1. ThCd2SiP4 [I-42m]: r2SCAN formation energy -0.52 eV atom⁻¹
2. NaTi5O4 [#160], (0001) slab: r2SCAN+rVV10 surface energy per unit area 1.10 J/m2
3. Ba2Be2O3Te [#155]: HSE06 theoretical smallest valence-to-conduction band separation at the same k-point 3.70 eV, theoretical energy gap including spin-orbit interaction 3.27 eV, density 4.59 g cm⁻³, energy above the lowest-energy combination of other phases 0 meV/atom
4. Ba3ZnO4 [#123]: r2SCAN shear modulus 32 GPa, E-modulus 84 GPa
5. Sr2PaN3 [#70]: r2SCAN+rVV10 formation energy -1.56 eV atom⁻¹
6. BeGeN2 [#33], O at the N position: the study of a defect (r2SCAN, against HSE06's band edges) defect formation enthalpy at mid-gap EF under the growth conditions most favourable to the defect 1.98 eV
7. PaO(CO3)(OH) [#4]: HSE06 theoretical bandgap 3.88 eV
8. Ni3Mn3(AsO4)4 [#155]: r2SCAN+U (remark: the magnetic order is undecided) maximum on-site magnetic moment 4.16 Bohr magnetons, μ0M 0.24 T, energy of the lowest non-ferromagnetic order relative to the ferromagnetic state -13 meV per magnetic atom
9. MoAs2S [#2]: r2SCAN net spin moment 0.00 Bohr magnetons per atom
10. VGaAl2 [I-4m2]: HSE06 theoretical bandgap 0.00 eV
11. FePd7 [#139]: r2SCAN density 11.34 g cm⁻³, energy above the lowest-energy combination of other phases 5 meV/atom, cohesion energy 4.28 eV atom⁻¹, electronic density of states at the Fermi level N(EF) 0.73 per eV per atom
12. Nd3BeAlS7 [P63], (10-10) surface: r2SCAN surface energy per unit area 0.57 J/m2
13. TiRu3Ga3 [#63], (010) slab: r2SCAN surface energy per unit area 0.97 J/m2
14. KNi2AlGe [#129]: r2SCAN+rVV10 average volume per atom 20.0 Å^3/atom
15. Ag2CdSiS4 [#31]: r2SCAN shear modulus 16 GPa, E-modulus 45 GPa
16. Y2Ni2O7 [#227]: a learned potential, quasi-harmonic to first order, on a structure that the potential relaxed and DFT didn't MLIP-predicted CLTE at room temperature, averaged over the three axes 6.8 ppm/°C, linear thermal expansivity α averaged over 300–1000 K with a machine-learned force field 8.5 ppm/°C, Grüneisen parameter γ at room temperature (MLIP) 1.41, thermal pressure coefficient at room temperature from a machine-learning potential 3.99 MPa/K, lattice thermal expansion coefficient (1/a)(da/dT) at room temperature with an ML potential 6.8 ppm/°C, linear thermal expansion coefficient along the b axis at room temperature from a machine-learned potential 6.8 ppm/°C
17. discandium trisulfide [#62]: HSE06 theoretical smallest valence-to-conduction band separation at the same k-point 1.14 eV [experiment: Sc2S3 (Fddd): band gap 2.8 eV]
18. PbTiO4 [#15]: r2SCAN+rVV10 shear modulus 55 GPa, E-modulus 148 GPa
19. NiAlCrO4 [#74]: r2SCAN+U compression modulus 221 GPa
20. LaNi2GeSb [#129], (101) slab: RPBE RPBE-calculated hydrogen adsorption energy ΔE_H* -0.08 eV, RPBE-calculated sulfur adsorption energy ΔE_S* -1.83 eV, ΔE_H* − ΔE_S* (RPBE) 1.75 eV
21. LaCoSi [#198], (111) slab, nonmagnetic calculation: r2SCAN surface energy per unit area 1.46 J/m2
22. NbFe10Co16Ni8Ga13 [#25]: r2SCAN formation energy -0.26 eV atom⁻¹
23. RbY2AgSe4 [#63]: r2SCAN+rVV10 shear modulus 25 GPa, E-modulus 63 GPa
24. Mg26SiTe27 [#160]: r2SCAN theoretical bandgap 2.06 eV
25. Lu3BiS6 [#206]: r2SCAN formation energy -1.82 eV atom⁻¹
26. La2GdHfO5N [#36]: r2SCAN compression modulus 132 GPa
27. Ag4BeAl2Si3O12 [P-42c]: G0W0 from r2SCAN theoretical Eg,dir − Eg (G0W0, no excitonic effects) 0.00 eV
28. MnAlN2 [#156]: r2SCAN (remark: the magnetic order is undecided) maximum on-site magnetic moment 2.94 Bohr magnetons, μ0M 0.00 T, absolute DOS spin polarization at EF 0.00 %
29. NbMo3O11 [P21/m]: r2SCAN+U+rVV10 shear modulus 26 GPa, E-modulus 67 GPa
30. CoSi4 [#164]: r2SCAN net spin moment 0.00 Bohr magnetons per atom
31. Cd3SiAs2S2 [#115]: r2SCAN theoretical bandgap 0.20 eV
32. ordered Cd0.25Zn0.75SnN2 [#115]: r2SCAN+rVV10 density 6.71 g cm⁻³, energy above the lowest-energy combination of other phases 47 meV/atom, cohesion energy 3.71 eV atom⁻¹